formula & space group & method & remark & result \\
\hline
Fm-3m InTe(100) on R-3m CuGaO2(01-12) & - & r²SCAN+rVV10 with HSE06 band edges & this method failed a lab check: a barrier's change between two metals on one substrate & n-type Schottky barrier height 0.806 eV; p-type Schottky barrier height 1.63 eV \\
AlIn2P3 & No. 44 & derived from HSE06 and from an estimate of the branch point (r²SCAN+rVV10) & - & EBP − E_CBM (shifted) -1.391 eV \\
amorphous La0.8Si0.2O1.37N0.15/4H-SiC insulator-semiconductor interface & - & dielectric-dependent PBE0 & a learned potential made the glass & calculated insulator band gap 4.67 eV \\
CdPSe3/PtSSe bilayer & - & HSE06 with r²SCAN's spin-orbit shift & - & calculated band gap of PtSSe 2.11 eV; calculated band gap of CdPSe3 2.37 eV \\
P63/mmc Sm(0001) on Cmcm ZrGe2(010) & - & r²SCAN+rVV10 & - & ideal work of separation 3.34 J/m²; shortest interatomic distance across the interface 2.80 Å; contact potential difference -2.00 eV \\
InOBr/PdSe2 bilayer & - & r²SCAN+rVV10 with HSE06 band edges & - & conduction band offset of InOBr with respect to PdSe2 -0.605 eV \\
InGaAs (In content 50%)–Al0.5625Ga0.4375As0.5625Sb0.4375 heterointerface (substrate: In0.25Al0.75As(001)) & - & HSE06+SOC & - & conduction band offset of Al0.5625Ga0.4375As0.5625Sb0.4375 with respect to In0.5Ga0.5As 0.821 eV; valence band offset of In0.5Ga0.5As with respect to Al0.5625Ga0.4375As0.5625Sb0.4375 -0.114 eV; calculated band gap of In0.5Ga0.5As 0.727 eV; calculated band gap of Al0.5625Ga0.4375As0.5625Sb0.4375 1.43 eV \\
Dy/CdTe(110) interface & - & r2SCAN & - & specific interfacial energy -2.11 J/m² \\
Fm-3m NiSi2(110) on P42/mnm TiO2(100) & - & r²SCAN+rVV10 & this method failed a lab check: work of separation & ideal work of separation 0.830 J/m² \\
Ag2MgSr & No. 194 & r2SCAN & - & enthalpy of formation -0.2 eV per atom \\
ZrLa2O5 & No. 62 & PBEsol & - & calculated density 5.78 g/cm^3; energy above the lowest-energy combination of other phases 17 meV/atom \\
film of orthorhombic Nb3B4(001) on SnSe(100) [Pnma] & - & r²SCAN+rVV10 & - & shortest interatomic distance across the interface 2.69 Å; dipole potential step across the interface 0.591 eV \\
film of tetragonal Nb5Si3(110) on rhombohedral MoB2(10-11) & - & r²SCAN+rVV10 & - & ideal work of separation 4.76 J/m²; shortest interatomic distance across the interface 2.15 Å; contact potential difference -1.05 eV \\
film of hexagonal Ta2AlC(0001) on fcc Cu(111) & - & r²SCAN+rVV10 & - & ideal work of separation 4.58 J/m²; shortest interatomic distance across the interface 2.49 Å; contact potential difference 0.255 eV \\
Fm-3m Au(110) on Fm-3m SrF2(111), fit 3 & - & r²SCAN+rVV10 & - & shortest interatomic distance across the interface 2.60 Å; dipole potential step across the interface 0.704 eV \\
Ga2Si2O7 & No. 15 & r2SCAN & - & calculated density 4.21 g/cm^3; energy above the lowest-energy combination of other phases 27 meV/atom; cohesive energy per atom 5.74 eV per atom \\